Computed values

the Si (111)–Mo interface was studied in r2SCAN with HSE06 band edges, where its Φ_Bn equals 0.46 eV and its Φ_Bp equals 0.65 eV. In the lab, Mo on Si shows a Schottky barrier for electrons of 0.68 eV (single crystal, (111) face, n-type, I-V) and a Schottky barrier for holes of 0.42 eV (300 K). ML Sb₂Te₃ in contact with In (001) was studied in r2SCAN+rVV10 with HSE06 band edges (remark: this method failed a lab check: a barrier's change between two contacts, against spectra), where its Φ_Bn equals -0.228 eV and its Φ_Bp equals 0.962 eV. the 4H-SiC (0001)–Ti₅Ge₃ interface was studied in r2SCAN with HSE06 band edges (remark: this method failed its lab check), where its Φ_Bn equals 0.91 eV and its Φ_Bp equals 2.23 eV. Within r2SCAN with HSE06 band edges, the Si (100)–Gd₅Si₃ interface, with Te segregated at the interface (remark: this method failed its lab check; 4f levels left out) is found to have a Φ_Bn of 0.17 eV and a Φ_Bp of 0.95 eV. Fd-3m ScNi₂ (110) on a Fd-3m Si (110) substrate was studied in r2SCAN+rVV10 with HSE06 band edges (remark: this method failed a lab check: a barrier's change between two metals on one substrate), where its Φ_Bn equals 0.60 eV and its Φ_Bp equals 0.51 eV. Within r2SCAN with HSE06 band edges, the GaSb (110)–Pd₃P interface (remark: this method failed its lab check) is found to have a Φ_Bn of 0.42 eV and a Φ_Bp of 0.12 eV. amorphous Ti₀.₉P₀.₁O₂.₀₅/GaN was studied in r2SCAN with hybrid band edges (remark: a learned potential made the glass; this method failed a lab check: barrier for electrons), where its CBO (Ti₀.₉P₀.₁O₂.₀₅ relative to GaN) equals 0.853 eV. the GaP (110)–ScSn₂ interface was studied in r2SCAN with HSE06 band edges (remark: this method failed its lab check), where its Φ_Bn equals 1.17 eV and its Φ_Bp equals 1.06 eV. ML α-In₂Se₃ (tetrahedral In down) in contact with Ag (100) was studied in r2SCAN+rVV10 with HSE06 band edges (remark: this method failed a lab check: a barrier's change between two contacts, against spectra), where its Φ_Bn equals 0.098 eV and its Φ_Bp equals 1.44 eV. Within r2SCAN+rVV10 with HSE06 band edges, Ag(111) on TiO2(101) (anatase structure) is found to have a Φ_Bn of 0.20 eV. In the lab, Ag on TiO2 shows a Schottky barrier for electrons of 0.9 eV (approximate, junction annealed in air at 250 C, I-V). P4₂/mnm IrO₂ (100) on a Pnma MoO₃ (100) substrate was studied in r2SCAN+rVV10 with HSE06 band edges (remark: this method failed a lab check: a barrier's change between two metals on one substrate), where its Φ_Bn equals 0.76 eV and its Φ_Bp equals 2.44 eV. the InAlP₂ (001)–Ti₅Si₃ interface was studied in r2SCAN with HSE06 band edges (remark: this method failed a lab check: a barrier's change between two contacts on one III–V crystal; this method failed a lab check: a barrier's change between two nitrides or other such compounds on Si or Ge), where its Φ_Bn equals 1.24 eV and its Φ_Bp equals 0.99 eV. Within r2SCAN+rVV10 with HSE06 band edges, Fm-3m Co₂FeSi (110) on a R3c BiFeO₃ (11-20) substrate (remark: this method failed a lab check: a barrier's change between two metals on one substrate) is found to have a Φ_Bn of 1.24 eV and a Φ_Bp of 2.14 eV. Within r2SCAN with HSE06 band edges, the InP (100)–Rh interface (remark: this method failed a lab check: a barrier's change between two contacts on one III–V crystal; this method failed a lab check: a barrier's change between two nitrides or other such compounds on Si or Ge) is found to have a Φ_Bn of 0.49 eV and a Φ_Bp of 0.84 eV. In the lab, Rh on InP shows a Schottky barrier for holes of 0.82 eV (p-type, in hydrogen atmosphere). amorphous ZrₓHf₁₋ₓO₂ (x = 0.6)/GaN was studied in r2SCAN with hybrid band edges (remark: a learned potential made the glass; this method failed a lab check: barrier for electrons), where its CBO (Zr₀.₆Hf₀.₄O₂ relative to GaN) equals 1.351 eV. Ti on InAlP2(001) was studied in r2SCAN with HSE06 band edges (remark: this method failed a lab check: a barrier's change between two contacts on one III–V crystal; this method failed a lab check: a barrier's change between two nitrides or other such compounds on Si or Ge), where its Φ_Bn equals 0.92 eV and its Φ_Bp equals 1.31 eV.